First-principles data

Crystal & Theory & Total magnetic moment per atom [μB per atom] \\
\hline
cubic antiperovskite K3OCl & HSE06 & 0.00 \\